Calculated properties

Within PBEsol, tetragonal Ca3La2Fe2Nb2As2N6S [No. 139] is found to have a highest vibration at Γ, without the longitudinal shift of 741 cm⁻¹.
Within PBEsol, tetragonal KSr5Ti4V2N12 [No. 99] is found to have a highest vibration at Γ, without the longitudinal shift of 975 cm⁻¹.
orthorhombic Ca2La4Ni3N6 [No. 71] was studied in r²SCAN, where its highest vibration at Γ, without the longitudinal shift equals 634 cm⁻¹.
Within r²SCAN, TiCrGe [P-62m] is found to have a highest vibration at Γ, without the longitudinal shift of 322 cm⁻¹.
hexagonal Ti11CrGa6 [No. 189] was studied in r²SCAN, where its highest vibration at Γ, without the longitudinal shift equals 299 cm⁻¹.